- O vacancy with added H and OH near the interface of SiO2 on Si(001) (model 2), Si side of interface 1, d = 0.8 Å: DFT (r2SCAN) (remark: one site in one model; a lower structure may be missing; not checked against measurements) binding energy (positive if bound) relative to a free H atom and a free OH radical (charge 0 before and after) 6.24 eV, binding energy (positive if bound) relative to a free H atom and a free OH radical (Fermi level at the VBM of Si) 6.24 eV, binding energy (positive if bound) relative to a free H atom and a free OH radical (Fermi level at mid-gap of Si) 6.24 eV, binding energy (positive if bound) relative to a free H atom and a free OH radical (Fermi level at the CBM of Si) 6.24 eV
- O vacancy with added H and OH near the interface of Si4O5N2 on Si(001), a-Si4O5N2 side of interface 1, d = 0.3 Å: DFT (r2SCAN) (remark: one site in one model; a lower structure may be missing; its depth differs with its charge; not checked against measurements) binding energy (positive if bound) relative to a free H atom and a free OH radical (charge 0 before and after) 6.92 eV, binding energy (positive if bound) relative to a free H atom and a free OH radical (Fermi level at the VBM of Si) 6.92 eV, binding energy (positive if bound) relative to a free H atom and a free OH radical (Fermi level at mid-gap of Si) 6.92 eV, binding energy (positive if bound) relative to a free H atom and a free OH radical (Fermi level at the CBM of Si) 6.92 eV
- an O vacancy with added H and OH near the interface of SiO2 on Si0.5Ge0.5(001) strained to Si, 0.3 Å into the Si0.5Ge0.5 from interface 1: hybrid DFT (HSE06) (remark: one site in one model; a lower structure may be missing; not checked against measurements) binding energy (positive if bound) relative to a free H atom and a free OH radical (charge 0 before and after) 6.44 eV, binding energy (positive if bound) relative to a free H atom and a free OH radical (Fermi level at the VBM of Si0.5Ge0.5) 6.44 eV, binding energy (positive if bound) relative to a free H atom and a free OH radical (Fermi level at mid-gap of Si0.5Ge0.5) 6.44 eV, binding energy (positive if bound) relative to a free H atom and a free OH radical (Fermi level at the CBM of Si0.5Ge0.5) 6.44 eV